Calculated properties

- Hf$_{4}$CN$_{3}$ (C2/c): PET-OMAD-S (machine-learned potential) formation energy per atom -1.76 eV/atom
- As2WTe3 (P-3m1): MS2 (remark: doubtful: it includes the strain energy of another functional's geometry) formation energy per atom 0.36 eV/atom
- NbIr2Co (P4/mmm): rMS-RPBEl (remark: doubtful: it includes the strain energy of another functional's geometry) formation energy per atom -0.49 eV/atom
- Sn$_{4}$AlCu$_{3}$Ca$_{2}$ (P$\bar{4}$m2): PBEsol formation energy per atom -0.35 eV/atom